Simulation summary

Q: What does r2SCAN+rVV10 give for the reaction Si-O + HCl → Si-Cl + H-O of one molecule with one Si-O bond in porous low-k organosilicate glass (SiCOH) with two methyl groups per three Si atoms (simulated as Si$_{27}$C$_{18}$O$_{45}$H$_{54}$) (at one 1.62 Å bond picked as typical, with the attacked Si bonded to 3 O and 1 C, and the leaving O to 2 Si at an angle of 141° to the bond, before the molecule comes) (remark: the glass is a bond-switching model)?
A: The Bader charge of the attacked Si is 3.15 e and the Bader charge of the leaving O is -1.64 e.